InGaZnO4 in the amorphous state, O atom (bonded to 1 In, 1 Ga and 2 Zn; 2.76 Å from the defect) at an O vacancy (charge 0; the missing O was bonded to 2 In and 2 Ga; nearest metals In at 1.6 Å, Ga at 2.0 Å, Ga at 2.4 Å, In at 2.6 Å and Zn at 2.9 Å) | LAK on r2SCAN geometries (remark: such values missed their lab check; a learned potential made the glass) | quadrupole coupling C_Q of ¹⁷O: -1.69 MHz